Computed values

Task: estimate the HSE06 ΔSCF on r2SCAN+rVV10 geometries result for a C atom (bonded to H, 2 C and Al; one of 3 alike) of intact adsorbed Al(iPr)3 on α-cristobalite SiO2(101) with 4.9 single silanols per nm² (coverage 0.61 per nm²) (remark: not checked against measurements).
Answer: core-level C 1s binding-energy shift (relative to C bonded to H, 2 C and Al in gaseous Al(iPr)3) -0.86 eV

Task: estimate the HSE06 ΔSCF on r2SCAN+rVV10 geometries result for a C atom (in a molecule with no bond to the surface; bonded to 3 H and N; one of 6 alike) of intact adsorbed ZrCp(NMe2)3 on (0001)-oriented β-Si3N4 with surface concentrations of 6.0 × 10¹⁴ NH2/cm² and 6.0 × 10¹⁴ NH/cm² (θ = 0.67 nm⁻²) (remark: not checked against measurements).
Answer: C 1s BE shift vs. C bonded to 3 H and N in ZrCp(NMe2)3(g) -0.98 eV

Q: What does r2SCAN ΔSCF on r2SCAN+rVV10 geometries give for a C atom (in C4H10AlO; bonded to 3 H and C; one of 2 alike) of the adsorbed product of the step O-H* + AlMe2(OiPr) → O-AlMe(OiPr)* + CH4 on amorphous HfO2 with 6.7 OH per nm² (coverage 0.84 per nm²) (remark: not checked against measurements; one small patch, and a learned potential made the glass; the product may have lower forms)?
A: The C 1s CLS (zero at C attached to 3 H and C in gas-phase Me2AlOiPr) is -0.62 eV, the initial-state part of the C 1s shift (relative to C bonded to 3 H and C in gaseous AlMe2(OiPr)) is 0.28 eV and the C 1s final-state (relaxation) shift relative to C bonded to 3 H and C in gas-phase DMAI is -0.90 eV.

Task: estimate the r2SCAN ΔSCF on r2SCAN+rVV10 geometries result for a C atom (bonded to 3 F and C) of intact adsorbed CF3COOH on bare monoclinic ZrO2(-111) (coverage 0.75 per nm²) (remark: not checked against measurements; at best metastable, as a reacted form is lower; a bond of the surface opens).
Answer: ΔEB(C 1s) relative to C coordinated by 3 F and one C in CF3COOH gas -2.22 eV, initial-state C 1s binding energy shift with respect to C bound to 3 F and another C in gaseous CF3COOH -0.90 eV and relaxation contribution to the C 1s chemical shift, referenced to carbon bonded to 3 F and one C in the free CF3COOH molecule -1.32 eV